Computed values

crystal  symmetry  functional  result
NdGa2Al2  I4/mmm  r²SCAN  mean Nd Bader volume 21.4 Å³; mean Ga Bader volume 26.3 Å³; mean Al Bader volume 12.0 Å³
HfVGe  P4/nmm  r²SCAN  mean Hf Bader volume 15.5 Å³; mean V Bader volume 12.3 Å³; mean Ge Bader volume 21.6 Å³
In4SbSe3  I4/mmm  r²SCAN+rVV10  mean In Bader volume 21.0 Å³; mean Sb Bader volume 31.5 Å³; mean Se Bader volume 29.2 Å³
TiMoB2  Amm2  r²SCAN  mean Ti Bader volume 8.6 Å³; mean Mo Bader volume 14.0 Å³; mean B Bader volume 9.2 Å³
Cs5LiSb2  P63/mmc  r²SCAN+rVV10  mean Cs Bader volume 45.7 Å³; mean Li Bader volume 5.0 Å³; mean Sb Bader volume 76.2 Å³
Ba2Sr2Fe4O11  Cmmm  r²SCAN+U  mean Ba Bader volume 20.6 Å³; mean Sr Bader volume 15.5 Å³; mean Fe Bader volume 8.0 Å³; mean O Bader volume 12.6 Å³
Sr4CuSn8  Pmm2  r²SCAN  mean Sr Bader volume 21.0 Å³; mean Cu Bader volume 18.9 Å³; mean Sn Bader volume 37.1 Å³
dialuminum trisulfide  Cc  r²SCAN  mean Al Bader volume 5.2 Å³; mean S Bader volume 33.0 Å³
Fr3BeCl5  I4/mcm  r²SCAN+rVV10  mean Fr Bader volume 42.1 Å³; mean Be Bader volume 1.8 Å³; mean Cl Bader volume 34.4 Å³
WIrZn  P4/nmm  r²SCAN  mean W Bader volume 14.6 Å³; mean Ir Bader volume 17.1 Å³; mean Zn Bader volume 11.9 Å³
CuAgAl2  Cmcm  r²SCAN  mean Cu Bader volume 17.9 Å³; mean Ag Bader volume 19.8 Å³; mean Al Bader volume 10.9 Å³
ZnPt2AuO6  Cmmm  r²SCAN  mean Zn Bader volume 9.9 Å³; mean Pt Bader volume 13.7 Å³; mean Au Bader volume 17.1 Å³; mean O Bader volume 10.3 Å³
Y2FeCo  Amm2  r²SCAN  mean Y Bader volume 18.0 Å³; mean Fe Bader volume 24.6 Å³; mean Co Bader volume 24.9 Å³
ScSnF7  P21/c  r²SCAN  mean Sc Bader volume 8.1 Å³; mean Sn Bader volume 9.2 Å³; mean F Bader volume 13.9 Å³
BaSnO3  Pnma  r²SCAN  mean Ba Bader volume 25.6 Å³; mean Sn Bader volume 12.8 Å³; mean O Bader volume 17.7 Å³
Mg2Ag9Zn  P4/mmm  r²SCAN  mean Mg Bader volume 6.2 Å³; mean Ag Bader volume 19.9 Å³; mean Zn Bader volume 14.0 Å³
NiPdGaF6  C2/c  r²SCAN+U  mean Ni Bader volume 9.0 Å³; mean Pd Bader volume 21.1 Å³; mean Ga Bader volume 6.6 Å³; mean F Bader volume 13.8 Å³
C20H20N4O18Tb2  P-1  r²SCAN+rVV10  mean N Bader volume 13.7 Å³; mean H Bader volume 3.1 Å³; mean Tb Bader volume 13.3 Å³; mean C Bader volume 7.7 Å³; mean O Bader volume 16.0 Å³
CsLaCoCl6  C2  r²SCAN+U+rVV10  mean Cs Bader volume 39.1 Å³; mean La Bader volume 20.9 Å³; mean Co Bader volume 10.7 Å³; mean Cl Bader volume 33.7 Å³
Sc2FeAgC  P4/mmm  r²SCAN  mean Sc Bader volume 10.9 Å³; mean Fe Bader volume 15.7 Å³; mean Ag Bader volume 27.3 Å³; mean C Bader volume 13.8 Å³
AcAgHg2F8  I-4m2  r²SCAN  mean Ag Bader volume 19.1 Å³; mean Hg Bader volume 17.6 Å³; mean Ac Bader volume 21.1 Å³; mean F Bader volume 13.7 Å³
Ca2YPt4Ge3  P-4m2  r²SCAN  mean Ca Bader volume 13.9 Å³; mean Y Bader volume 14.9 Å³; mean Pt Bader volume 26.1 Å³; mean Ge Bader volume 18.1 Å³
La2O2Se  P63/mmc  r²SCAN  mean La Bader volume 20.0 Å³; mean O Bader volume 15.6 Å³; mean Se Bader volume 33.4 Å³
ZrMn5Al7  Cm  r²SCAN  mean Zr Bader volume 16.0 Å³; mean Mn Bader volume 17.0 Å³; mean Al Bader volume 13.3 Å³
Au2CuSi  Imm2  r²SCAN  mean Au Bader volume 20.6 Å³; mean Cu Bader volume 12.1 Å³; mean Si Bader volume 13.1 Å³
Rb2SeBr2Cl4  I4/mmm  r²SCAN+rVV10  mean Rb Bader volume 27.5 Å³; mean Se Bader volume 14.0 Å³; mean Br Bader volume 34.5 Å³; mean Cl Bader volume 30.2 Å³
Sc5Pd2  Cccm  r²SCAN  mean Sc Bader volume 14.8 Å³; mean Pd Bader volume 35.9 Å³
Pd2RuTe2  Ibam  r²SCAN  mean Pd Bader volume 18.1 Å³; mean Ru Bader volume 16.1 Å³; mean Te Bader volume 22.6 Å³
NaV3(SO4)2(OH)6  R-3m  r²SCAN+U  mean Na Bader volume 9.8 Å³; mean V Bader volume 8.0 Å³; mean H Bader volume 1.8 Å³; mean S Bader volume 3.5 Å³; mean O Bader volume 14.8 Å³
Pd6Au5Zn  Cmmm  r²SCAN  mean Pd Bader volume 15.4 Å³; mean Au Bader volume 17.5 Å³; mean Zn Bader volume 11.5 Å³
AlTi2V2N3  P63/mmc  r²SCAN  mean Al Bader volume 17.4 Å³; mean Ti Bader volume 7.5 Å³; mean V Bader volume 10.9 Å³; mean N Bader volume 10.6 Å³
BaRhZn3  C2/m  r²SCAN  mean Ba Bader volume 28.9 Å³; mean Rh Bader volume 22.9 Å³; mean Zn Bader volume 19.1 Å³